First-principles data

amorphous SiO2 with 4.1 OH per nm², Mo(CO)6 adsorbed on a full inhibitor layer of trimethoxy(propyl)silane (bound by Si(nPr)(OMe)3 + H* → SiC5H13O2* + CH4O; 2.8 per nm²), 1.45 nm² cell by transition-state theory on optB88-vdW//r2SCAN+rVV10 (remark: not checked against measurements; one patch of a glass that a learned potential made; the slab has a lower form; with estimated vibrations) → E$_{a}$(molecular desorption, 250 °C) in the Arrhenius rate law 0.54 eV, log10(k$_{des}$/s⁻¹) for molecular desorption at 150 °C 10.0, log10(k$_{des}$/s⁻¹) for molecular desorption at 250 °C 11.2, log10(k$_{des}$/s⁻¹) for molecular desorption at 350 °C 12.1
filled skutterudite Co$_{4}$SnSb$_{12}$, r2SCAN structure by HSE06 hybrid DFT → ballistic conductance per unit area across the (001) plane 0.254 ×10¹⁵ S/m², ballistic conductance per unit area across the (110) plane 0.279 ×10¹⁵ S/m², ballistic conductance per unit area across the (111) plane 0.288 ×10¹⁵ S/m²
the reaction MoOCl4(g) + 2 HCHO(g) → Mo(s) + CO2(g) + CO(g) + 4 HCl(g) by ωB97M(2) with measured sublimation enthalpies (remark: the same calculation in ωB97M-V missed its lab check) → 298 K reaction enthalpy -0.86 eV
gaseous Ir(NH2), name: amidoiridium by PBE0-D3(BJ)//ωB97X-D3(BJ) (remark: the singlet is spin-contaminated, so the true gap is probably about twice this) → electronic energy of the singlet state with respect to the triplet state 0.26 eV
4H-SiC, Sc incorporated on the Si sublattice next to interstitial H (Sc$_{\mathrm{Si}}$–H$_{\mathrm{i}}$), 4H polytype, charge -2, Cs symmetry, local vibrational mode: the 2nd highest of 3 by HSE06 at r2SCAN's lattice → harmonic wavenumber for a supercell of 96 lattice sites with single-k-point sampling 1337 cm^-1
reaction of adsorbed Al(CH3)2 with adsorbed RhCl3 to form adsorbed Al(CH3)2Cl and RhCl2 on Rh(111) by harmonic transition-state theory on rev-vdW-DF2 (remark: this method missed its lab check on barriers; close to its periodic image, so may depend on the cell's size; only an estimate, as no saddle converged) → log10 k$_{fwd}$ (s⁻¹ per site, unit coverages) at 200 °C 11.4, log10 k$_{fwd}$ (s⁻¹ per site, unit coverages) at 300 °C 11.5, log10 k$_{fwd}$ (s⁻¹ per site, unit coverages) at 400 °C 11.5, log10 of the reverse rate coefficient in s⁻¹ per surface site at 300 °C, for unit coverages of the reacting species 12.2
the gas-phase addition OsO4 + SiH4 → OsH(O)3(SiH3O) by ωB97X-D3(BJ) (remark: a species has a lower, rearranged form) → Δ$_{r}$S(298 K, 1 bar) -109.9 J/(mol K), zero-point vibrational energy contribution to the heat of reaction 10.1 kJ/mol
fully strained Si$_{0.75}$Ge$_{0.25}$(001)-(2×1) on the Si lattice, H-covered, in-plane strain −1.0%, reaction PH3(g) + H* → PH2* + H2(g) (exchange with a surface group; the two bonds swap partners) at a surface Si atom, 2.36 nm² cell by transition-state theory on ωB97M-V//r2SCAN+rVV10 with a CCSD(T) cluster correction (remark: not checked against measurements; one random arrangement of the alloy) → log10 of the reaction rate per free site in s⁻¹ from the gas at 1 Torr and 400 °C -14.0, log10 of the reaction rate per free site in s⁻¹ from the gas at 1 Torr and 600 °C -10.1, log10 of the reaction rate per free site in s⁻¹ from the gas at 1 Torr and 800 °C -7.5, log10 of the reaction rate per free site in s⁻¹ from the gas at 1 Torr and 1000 °C -5.8, log k (base 10, s⁻¹) referenced to the adsorbed state, T = 400 °C -6.3, log k (base 10, s⁻¹) referenced to the adsorbed state, T = 600 °C -2.1
thermal ALD of TiSi2 on Si-terminated C54-TiSi2(111) from Ti(N(CH3)2)2Cl2, then SiHCl3, then H2, doses: 10 Pa for 2 s then 100 Pa for 10 s then 100 Pa for 10 s, with 5 s purges by a mean-field microkinetic model on optB88-vdW//rev-vdW-DF2 (worse than guessing on published processes) (remark: this model missed its lab check; growth from the precursor alone may be false; the model has no sink for the precursor's carbon, so any that stays limits growth; saturation is unsure, as dense layers rebuild the surface; etching, with solid C favoured; that may be false, as this functional puts deposition too far uphill; the amount may depend on the film's assumed reach; the precursor alone deposits more if its residues can form a compound) → net Si growth per cycle at 300 °C -10 atoms/nm², net Ti growth per cycle at 300 °C -5.0 atoms/nm², net Si growth per cycle at 400 °C -10 atoms/nm², net Ti growth per cycle at 400 °C -5.0 atoms/nm²
amorphous InGaZnO$_{4}$ quenched at 270 K/ps, Ga atom (bonded to 4 O; 2.38 Å from the defect) at interstitial H (charge +1; as a hydroxyl; nearest metals Ga at 2.4 Å, Zn at 2.4 Å, Zn at 2.6 Å, Zn at 2.9 Å and Zn at 3.2 Å) by HSE06 on r2SCAN geometries (remark: such values missed their lab check; a learned potential made the glass) → ⁷¹Ga C_Q 34.9 MHz
polar orthorhombic (Pca21) Hf0.5Zr0.5O2 with Yb on 6.25% of the cation sites and compensating vacancies on 1.56% of the O sites, stress-free, one quasi-random Hf15Zr15Yb2O63 cell by r2SCAN+rVV10 → effective coordination number of Yb 6.3, average bond distance of Yb to its bonded neighbors 2.228 angstrom, effective coordination number of Hf 6.7, average bond distance of Hf to its bonded neighbors 2.131 angstrom, effective coordination number of Zr 6.6, average bond distance of Zr to its bonded neighbors 2.142 angstrom
Ni_5 cluster on the clean GaN(10$\bar{1}$0) surface, unreacted with the surface by rev-vdW-DF2 (remark: the same calculation in r2SCAN+rVV10 missed its lab check) → energy of the heaped or upright form less the flat-lying form 0.17 eV
Al:Hf$_{0.5}$Zr$_{0.5}$O$_{2}$ in the antipolar Pbca phase, 6.25 cation% Al, with compensating V_O on 1.56% of O sites, clamped to the polar phase's (111) plane at 0% biaxial strain, in its own lowest orientation, one quasi-random Hf15Zr15Al2O63 cell by HSE06 on r2SCAN+rVV10 geometries (remark: not checked against measurements) → total energy difference with respect to the Pca2_1 ferroelectric film 7.1 meV per formula unit
reaction Mo(N(CH3)2)* → Mo(CH3NCH2)* + H* on Si-terminated Mo5Si3(110) by optB88-vdW//rev-vdW-DF2 (remark: the same calculation in rev-vdW-DF2 missed its lab check; the barrier may be too low, as DFT didn't follow the whole path) → forward activation barrier from the adsorbed reactant 0.87 eV
binding of H$_{2}$PO$_{2}$⁻ to [TaO(OH)$_{3}$(H$_{2}$O)$_{2}$] in water with uptake of one H⁺ to form [Ta(H$_{2}$PO$_{2}$)(OH)$_{4}$(H$_{2}$O)] and H$_{2}$O, ligand, in any protonation state: hypophosphite by ωB97M-V/C-PCM//B3LYP-D4 with no outer waters and a literature proton hydration energy (remark: not checked against measurements, and ωB97M-V/SMD's mean absolute error on binding constants is 8.1 log units) → log K at 25 °C 14.4
dissociation of gas-phase CH3CHFCH3⁺ into CH3CFCH3⁺ and H, parent molecule: 2-fluoropropane by ωB97M-V//ωB97X-D3(BJ) (remark: not checked against measurements) → energy of dissociation at 0 K 0.32 eV
gas-phase ion-pair formation e⁻ + NiF(acac) → NiF⁺ + acac⁻ + e⁻, acac: acetylacetonato by PBE0-D3(BJ)//ωB97X-D3(BJ) (remark: not checked against measurements) → 0 K thermochemical limit for the reaction 10.77 eV
aqueous oxidation of the Si-H bond of Si(OSiH3)(SiH3)2-H (a cluster model of silicon's native oxide) by H2O2, 3 further explicit waters, etchant at 1 mol/L, multistep oxidation by ωB97M-V/C-PCM//B3LYP-D4 (remark: this method missed its lab check) → overall free-energy barrier ΔG‡ (25 °C, largest climb from the reactants or any earlier minimum) 136.0 kJ/mol, log10(k$_{Eyring}$/s⁻¹) per bond at 25 °C with 1 mol/L etchant -11.0
non-crystalline TiO$_{2}$ with 4.1 surface OH groups per square nanometer, reaction [C5H5N]H* + HfCl4 → [C5H5N]HfCl3* + HCl at a full inhibitor layer of pyridine (bound by pyridine + H* → C5H6N*; 1.4 per nm²), less one molecule per cell,, 1.46 nm² cell, gas at 10 Pa by transition-state theory on optB88-vdW//r2SCAN+rVV10 (remark: not checked against measurements; one patch of a glass that a learned potential made; with estimated vibrations) → log10(k/s⁻¹) from the adsorbed state at 250 °C -13.1
gaseous [Mo(OEt)4]2 by r2SCAN-D4//PBE0-D3(BJ) (remark: a ground state's spin is unsure) → energy of the broken-symmetry singlet relative to the quintet -53.2 kJ/mol
near-interface N dangling bond with three Ga back bonds for Si$_{3}$N$_{4}$ on polar-oriented Al$_{0.25}$Ga$_{0.75}$N, 1.0 Å into the Al0.25Ga0.75N from interface 2, the N face, (000-1), of Al0.25Ga0.75N against Si3N4 by r2SCAN meta-GGA (remark: one site in one model; the same calculation in HSE06 failed its lab check on Si and SiC) → Fermi level position above the Al$_{0.25}$Ga$_{0.75}$N VBM where the stable charge state changes between 0 and -1 1.13 eV
reaction H2* + Br* → HBr* + H* on Si-terminated TiSi(210) (axes b < c < a) by r2SCAN+rVV10//rev-vdW-DF2 (remark: the same calculation in rev-vdW-DF2 missed its lab check) → activation energy relative to the separately adsorbed reactants 1.58 eV
single molybdenum adatom on bare TiN(111) ending in Ti, unreacted with the surface by r2SCAN+rVV10 (remark: this method missed its lab check; the program warned about an electronic state; the slab's magnetism may be an artefact) → E$_{b}$ = E$_{slab}$ + E$_{atom}$ − E$_{slab}$+atom 3.98 eV
aqueous cleavage of the Si-Si bond of SiH(OSiH3)2-SiH3 (a cluster model of silicon's native oxide) by HF, 3 further explicit waters, etchant at 1 mol/L, associative path by ωB97M-V/SMD//B3LYP-D4 (remark: this method missed its lab check) → overall free-energy barrier ΔG‡ (25 °C, largest climb from the reactants or any earlier minimum) 89.1 kJ/mol, log10(k$_{Eyring}$/s⁻¹) per bond at 25 °C with 1 mol/L etchant -2.8, log_10 of the per-bond second-order Eyring rate constant (M⁻¹ s⁻¹) at 25 °C in the dilute limit -2.8
bare W(110), tetrakis(dimethylamido)hafnium adsorbed on a full inhibitor layer of methanethiol (bound by MeSH → CH3S* + ½ H2; 8.1 per nm²), less one molecule per cell,, 1.48 nm² cell by transition-state theory on r2SCAN+rVV10 (remark: not checked against measurements; the reference layer relaxed to a lower form; with estimated vibrations) → E$_{a}$(molecular desorption, 250 °C) in the Arrhenius rate law 0.71 eV, log10 of the pre-exponential factor for molecular desorption in s⁻¹ at 250 °C 19.1, log10(k$_{des}$/s⁻¹) for molecular desorption at 150 °C 10.6, log10(k$_{des}$/s⁻¹) for molecular desorption at 250 °C 12.2
tetragonal Ta$_{4}$N$_{3}$ [#139], Al incorporated on the N sublattice (AlN), an ordered alloy, the lowest of the inequivalent sites, rich limits set by the pure elements or spontaneous vacancies, ignoring other compounds by r2SCAN meta-GGA (remark: not checked against measurements) → Al impurity formation energy in the Ta-rich limit, referenced to bulk Al 5.75 eV, Al impurity formation energy in the N-rich limit, referenced to bulk Al 6.12 eV
amorphous In-Ga oxide (In:Ga = 1:2), O atom (bonded to 3 In and 1 Ga; 2.43 Å from the defect) at interstitial H (charge -1; as H on metal; nearest metals Ga at 1.8 Å, In at 1.9 Å, In at 2.7 Å, Ga at 2.9 Å and Ga at 3.4 Å) by r2SCAN meta-GGA (remark: not checked against measurements; a learned potential made the glass; usually not the lowest form at this charge; without the cell's charged background, about 0.2 eV higher per unit of positive charge; with the core hole its sign may differ) → O 1s BE shift (initial state only) vs. mean O BE of the defect-free film -0.65 eV, initial-state O 1s core-level shift (CLS) from the same atom's binding energy in the pristine structure -0.28 eV
amorphous mixed oxide of indium, gallium and zinc in the atomic proportions 2:1:1, Zn atom (bonded to 4 O; 2.40 Å from the defect) at interstitial H (charge -1; as H on metal; nearest metals Ga at 1.6 Å, Zn at 2.4 Å, In at 2.7 Å, In at 3.3 Å and In at 3.3 Å) by r2SCAN meta-GGA (remark: not checked against measurements; a learned potential made the glass; usually not the lowest form at this charge; without the cell's charged background, about 0.2 eV higher per unit of positive charge; with the core hole its sign may differ) → Zn 1s BE shift (initial state only) vs. mean Zn BE of the defect-free film 0.01 eV, initial-state Zn 1s core-level shift (CLS) from the same atom's binding energy in the pristine structure 0.02 eV
gas-phase dissociation TiCp(OH)3 → Ti(OH)3 + Cp by PBE0-D3(BJ)//ωB97X-D3(BJ) (remark: not checked against measurements) → BDE(0 K) 2.87 eV
gas-phase dissociation V(vinyl)Cl3 → V(vinyl)Cl2 + Cl by ωB97M-V//ωB97X-D3(BJ) (remark: not checked against measurements; unsure, as CCSD(T) disagrees) → BDE(0 K) 3.02 eV
adsorbed O adatom on a free-standing single puckered layer of SnS by rev-vdW-DF2 (remark: not checked against measurements) → formation enthalpy of the neutral defect with respect to O$_{2}$(g) -0.90 eV
TiO$_{2}$ (anatase, 16 f.u.) with N on 1 of the O sites and 1 H in interstitial positions, lowest arrangement found, stress-free, space group Pm, the ideal anatase cell's axes a ≤ b, single domain at 0 K and fixed strain by r2SCAN+rVV10 with PBEsol's Born charges and ε∞ (remark: this method missed its lab check) → b-axis large-signal dielectric constant κ for a ±1 MV/cm field swing 58.5, induced polarization ΔP along b at E = 1 MV/cm 5.09 μC/cm², stored energy density U under an electric field of 1 MV/cm along b 2.53 J/cm³